DFT results

| Crystal | Case | Functional | Remark | Result |
|---|---|---|---|---|
| Si(111), with one H on each top Si atom | etch step (*Si)3SiH + HF(g) + H2O(g) → (*Si)2SiHF + *SiH + H2O(g) (HF breaking the Si-Si back bond, with H2O as the proton's relay), 1.15 nm² cell | ωB97M-V//r²SCAN+rVV10 | r2SCAN+rVV10 missed its lab check on barriers | energy barrier from the adsorbed state 2.35 eV; transition-state energy relative to the separated reactants 1.72 eV; activation energy of the reverse reaction, measured from the adsorbed products 2.25 eV |
| α-cristobalite SiO2(101) with 4.9 Q3 silanols (single Si-OH) per nm² | reaction Ge-O-H* + HfCl4 → Ge-O-HfCl3* + HCl (next cycle's ligand exchange; following O-H* + GeCl4 → O-GeCl3* + HCl and then O-GeCl3* + H2O → O-GeCl2(OH)* + HCl and then O-GeCl2(OH)* + H2O → O-GeCl(OH)2* + HCl and then O-GeCl(OH)2* + H2O → O-Ge(OH)3* + HCl; the grafted Ge is bonded to one O of the surface), 1.63 nm² supercell | HSE06-D3(BJ)//r²SCAN+rVV10 | r2SCAN+rVV10 missed its lab check on barriers | energy barrier measured from the adsorbed state 0.95 eV; transition-state energy relative to the separated reactants -0.54 eV; reverse reaction barrier relative to the adsorbed product state 0.25 eV; overall energy barrier including desorption (largest rise from any state to a later one) 1.15 eV |